Computed values

Rh(211) with adsorbed CH4 was studied in detailed balance with unit sticking on optB88-vdW//rev-vdW-DF2 (remark: the same calculation in rev-vdW-DF2 missed its lab check on binding energies), where its base-10 logarithm of the desorption rate constant in s⁻¹ at 200 °C equals 11.1, its base-10 logarithm of the desorption rate constant in s⁻¹ at 300 °C equals 11.4 and its base-10 logarithm of the desorption rate constant in s⁻¹ at 400 °C equals 11.6. the Hacac/Pt(111) adsorption system (Hacac: acetylacetone (enol)) was studied in detailed balance with unit sticking on optB88-vdW//rev-vdW-DF2 (remark: the same calculation in rev-vdW-DF2 missed its lab check on binding energies), where its base-10 logarithm of the desorption rate constant in s⁻¹ at 200 °C equals 6.8, its base-10 logarithm of the desorption rate constant in s⁻¹ at 300 °C equals 8.9 and its base-10 logarithm of the desorption rate constant in s⁻¹ at 400 °C equals 10.4. Within detailed balance with unit sticking on rev-vdW-DF2, SiHI3 on the mixed cobalt/silicon-terminated CoSi (100) surface (remark: this method missed its lab check on binding energies; an adsorbate has partly split; some starts fell apart, so it may be short-lived) is found to have a base-10 logarithm of the desorption rate constant in s⁻¹ at 200 °C of -12.2, a base-10 logarithm of the desorption rate constant in s⁻¹ at 300 °C of -7.1 and a base-10 logarithm of the desorption rate constant in s⁻¹ at 400 °C of -3.5. Mo(110) with adsorbed CH3CH2CH3 was studied in detailed balance with unit sticking on optB88-vdW//rev-vdW-DF2 (remark: the same calculation in rev-vdW-DF2 missed its lab check on binding energies), where its base-10 logarithm of the desorption rate constant in s⁻¹ at 200 °C equals 10.8, its base-10 logarithm of the desorption rate constant in s⁻¹ at 300 °C equals 11.5 and its base-10 logarithm of the desorption rate constant in s⁻¹ at 400 °C equals 11.9. H2O adsorbed on Al-terminated Al3Ti(110) was studied in detailed balance with unit sticking on rev-vdW-DF2 (remark: this method missed its lab check on binding energies), where its base-10 logarithm of the desorption rate constant in s⁻¹ at 200 °C equals 10.2, its base-10 logarithm of the desorption rate constant in s⁻¹ at 300 °C equals 11.0 and its base-10 logarithm of the desorption rate constant in s⁻¹ at 400 °C equals 11.5. AlH2(CH2CHCH2) adsorbed on Al/Rh-terminated RhAl(110) was studied in detailed balance with unit sticking on optB88-vdW//rev-vdW-DF2 (remark: the same calculation in rev-vdW-DF2 missed its lab check on binding energies), where its base-10 logarithm of the desorption rate constant in s⁻¹ at 200 °C equals -15.6, its base-10 logarithm of the desorption rate constant in s⁻¹ at 300 °C equals -10.0 and its base-10 logarithm of the desorption rate constant in s⁻¹ at 400 °C equals -6.2. Within detailed balance with unit sticking on rev-vdW-DF2, cyclo[CH2CH2CH2CH2CH2CH2](ads) on Ir(111) (remark: this method missed its lab check on binding energies) is found to have a base-10 logarithm of the desorption rate constant in s⁻¹ at 200 °C of 7.8, a base-10 logarithm of the desorption rate constant in s⁻¹ at 300 °C of 9.1 and a base-10 logarithm of the desorption rate constant in s⁻¹ at 400 °C of 10.1. Within detailed balance with unit sticking on rev-vdW-DF2, Ru(10-11) with adsorbed HN(CH3)2 (remark: this method missed its lab check on binding energies) is found to have a base-10 logarithm of the desorption rate constant in s⁻¹ at 200 °C of 1.7, a base-10 logarithm of the desorption rate constant in s⁻¹ at 300 °C of 4.2 and a base-10 logarithm of the desorption rate constant in s⁻¹ at 400 °C of 6.0.